formula, symmetry, case, method, remark, formation energy E_f [eV]
Y4Sb3Bi, Pm-3m, "neutral point defect Sb_Bi, pure-element reservoirs, 32-atom supercell", AM05, doubtful: it includes the strain energy of another functional's geometry, -0.50
Mo2Ta2S7Te, P3m1, "neutral point defect Va_Mo (site 2 of 2), pure-element reservoirs, 36-atom supercell", rev-vdW-DF2, -, 6.06
Pt3TeSSe4, P3m1, "neutral point defect Te_Se (site 4 of 4), pure-element reservoirs, 36-atom supercell", rVV10, -, 0.02
TiZr2Pb3O9, P3m1, "neutral point defect Li_i, pure-element reservoirs, 30-atom supercell", GGA-PBEsol, -, 0.11
AlGaFe2, Fm-3m, "neutral point defect Fe_Al, pure-element reservoirs, 32-atom supercell", r²SCAN, doubtful, -0.37
Ba6RhPd2Au, R3, "neutral N interstitial, 30-atom cell, from the pure elements", rev-vdW-DF2, doubtful: it includes the strain energy of another functional's geometry, -0.91
PbBaCl4, P4/mmm, "neutral point defect Ba_Pb, pure-element reservoirs, 24-atom supercell", HSE, doubtful: it includes the strain energy of another functional's geometry, -4.67
VTa9Ge6, Amm2, "neutral point defect Ta_Ge (site 1 of 4), pure-element reservoirs, 32-atom supercell", r²SCAN+SOC, doubtful: it includes the strain energy of another functional's geometry, 2.23